Calculated properties

Calculations on the (110) surface of V3Au2 [I4/mmm] (4.3 Å film) with r2SCAN+SOC yield an electron work function of 4.56 eV.

Calculations on a Si_Ga center (next to 12 Ga) in HfGa7 [Fm-3m] (site fraction 1/28) with DFT-LDA (remark: doubtful: it includes the strain energy of another functional's geometry) yield a substitution energy E_sub of 0.62 eV.

With HISS, we obtain for CaCoF4(101) surface [I41/a] (film 9.4 angstroms in thickness) a net magnetization of 0.50 μ_B/atom.

With HISS+SOC, we obtain for In6Ga2Bi(110) surface [C2/m] (film 8.5 angstroms in thickness) a mean density of states in a window of roughly ±0.2 eV centred on EF of 0.340 states/eV per atom.

With DFT (r2SCAN), we obtain for an Ag_Ge center in LiNbO3-type ZnGeO3 (site fraction 1/8) a M_tot per cell of 0.999 μB and a largest on-site spin moment of 0.389 μB.

Calculations on a Mo_In center (site 2 of 2) in ε-InSe (site fraction 1/16) with rVV10 (remark: doubtful: the moment doesn't fit the electron count, so bands are partly filled on this k-mesh) yield a M_tot per cell of 2.778 μB and a largest on-site spin moment of 1.720 μB.

With GAM, we obtain for CsZnTlF4 [Fmm2] an effective mass of electrons of 0.60 mₑ.

With DFT (PBEsol), we obtain for SrRh2SiGe [I4mm] a mean density of states in a window of roughly ±0.4 eV centred on EF of 0.353 states/eV per atom.